compound, space group, theory, result
Ba3Li4As4, "Immm, no. 71", DFT-HSE06, calculated minimum direct energy gap 0.67 eV
AgK2As, "Cmcm, no. 63", DFT-PBE, calculated minimum direct energy gap 1.20 eV
Se2S3Cl2, C2, r2SCAN+D4, density 2.81 g/cc; energy above the lowest-energy combination of other phases 97 meV/atom
CaFe2Se4, I422, r2SCAN linear response, magnon bandwidth from linear-response theory 199 meV; Weiss constant θ from linear-response J_ij -1711 K; spin-wave velocity v_sw from linear-response theory 99.3 km/s; mean-field Néel temperature T_N from linear-response theory 1605 K
Fe4Co3Al, Im-3m, DFT-r2SCAN, maximum on-site magnetic moment 2.94 μ_B; magnetization 2.09 T; spin polarization ratio at the Fermi energy (absolute value) 71 %; magnetic energy difference ΔE = E_other − E_FM (lowest-energy other order) 158 meV per magnetic atom
3R-silver aluminate, -, r2SCAN+rVV10, G 63 GPa; Young's modulus E 169 GPa
MgV2F6, P2, DFT-PBE, maximum on-site magnetic moment 2.26 μ_B; magnetization 0.32 T; magnetic energy difference ΔE = E_other − E_FM (lowest-energy other order) -72 meV per magnetic atom
PdNa2H4, "P4/mmm, no. 123", DFT-HSE06, calculated electronic band gap 1.44 eV